DFT results

crystal & space group & system & functional & remark & result \\
\hline
beta-Si$_{3}$N$_{4}$ & - & Rh-for-Si substitution, ground-state configuration in each charge state & r²SCAN & the supercell may bias an open shell's anisotropy; not checked against measurements & slope of the formation energy with tensile biaxial strain in the (001) plane (charge -1, Fermi level at the valence band top) -182 meV/%; slope of the formation energy with tensile strain under uniaxial stress along [100] (charge -1, Fermi level at the valence band top, minimum over orientations) -166 meV/%; slope of the formation energy with tensile strain under uniaxial stress along [100] (charge -1, Fermi level at the valence band top, maximum over orientations) 14 meV/% \\
sapphire (Al$_{2}$O$_{3}$) & - & Si-for-Al substitution adjacent to an Al-site vacancy, ground-state configuration in each charge state & r²SCAN & the supercell may bias an open shell's anisotropy; not checked against measurements & slope of the formation energy with tensile biaxial strain in the (001) plane (charge 0) 115 meV/%; slope of the formation energy with tensile strain under uniaxial stress along [100] (charge 0, minimum over orientations) 41 meV/%; slope of the formation energy with tensile strain under uniaxial stress along [100] (charge 0, maximum over orientations) 41 meV/% \\
polar orthorhombic HfO$_{2}$ & Pca2$_{1}$, no. 29 & C-for-O substitution adjacent to a F-for-O substitution, ground-state configuration in each charge state & DD-r2SCAN & unreliable, as a carrier is only weakly bound; not checked against measurements & slope of the formation energy with tensile biaxial strain in the (001) plane (charge -3, Fermi level at the valence band top) -128 meV/%; slope of the formation energy with tensile strain under uniaxial stress along [100] (charge -3, Fermi level at the valence band top) 26 meV/% \\
quartz (SiO$_{2}$) & P3$_{2}$21, no. 154 & N-for-O substitution adjacent to a Cu interstitial defect, ground-state configuration in each charge state & DD-r2SCAN & the supercell may bias an open shell's anisotropy; not checked against measurements & slope of the formation energy with tensile biaxial strain in the (001) plane (charge +2, Fermi level at the valence band top) -31 meV/%; slope of the formation energy with tensile strain under uniaxial stress along [100] (charge +2, Fermi level at the valence band top, minimum over orientations) -33 meV/%; slope of the formation energy with tensile strain under uniaxial stress along [100] (charge +2, Fermi level at the valence band top, maximum over orientations) 7 meV/% \\
m-ZrO$_{2}$ & - & C-for-O substitution adjacent to an O-site vacancy, ground-state configuration in each charge state & r²SCAN & the supercell may bias an open shell's anisotropy; not checked against measurements & slope of the formation energy with tensile biaxial strain in the (001) plane (charge -1, Fermi level at the valence band top) -78 meV/%; slope of the formation energy with tensile strain under uniaxial stress along [100] (charge -1, Fermi level at the valence band top) -81 meV/% \\
ZnGaInO$_{4}$ & P2/m, no. 10 & Si-for-Ga substitution adjacent to an In-site vacancy, no cation disorder, lowest-energy defect geometry at each charge & DD-r2SCAN & the supercell may bias an open shell's anisotropy; not checked against measurements & slope of the formation energy with tensile biaxial strain in the (001) plane (charge -1, Fermi level at the valence band top) 145 meV/%; slope of the formation energy with tensile strain under uniaxial stress along [100] (charge -1, Fermi level at the valence band top) 46 meV/% \\
β-Ga$_{2}$O$_{3}$ & C2/m, no. 12 & Li-for-Ga substitution adjacent to an O-site vacancy, ground-state configuration in each charge state & HSE06 & the supercell may bias an open shell's anisotropy; not checked against measurements & slope of the formation energy with tensile biaxial strain in the (001) plane (charge +2, Fermi level at the valence band top) -155 meV/%; slope of the formation energy with tensile strain under uniaxial stress along [100] (charge +2, Fermi level at the valence band top) -44 meV/% \\
bixbyite In$_{2}$O$_{3}$ & - & Os-for-In substitution, ground-state configuration in each charge state & r²SCAN & the supercell may bias an open shell's anisotropy; not checked against measurements & slope of the formation energy with tensile biaxial strain in the (001) plane (charge +2, Fermi level at the valence band top) 30 meV/%; slope of the formation energy with tensile strain under uniaxial stress along [110] (charge +2, Fermi level at the valence band top, minimum over orientations) -3 meV/%; slope of the formation energy with tensile strain under uniaxial stress along [110] (charge +2, Fermi level at the valence band top, maximum over orientations) 23 meV/% \\
hafnon (HfSiO$_{4}$) & - & Mn-for-Hf substitution, ground-state configuration in each charge state & DD-r2SCAN & the supercell may bias an open shell's anisotropy; not checked against measurements & slope of the formation energy with tensile biaxial strain in the (001) plane (charge 0) 254 meV/%; slope of the formation energy with tensile strain under uniaxial stress along [100] (charge 0, minimum over orientations) 114 meV/%; slope of the formation energy with tensile strain under uniaxial stress along [100] (charge 0, maximum over orientations) 126 meV/% \\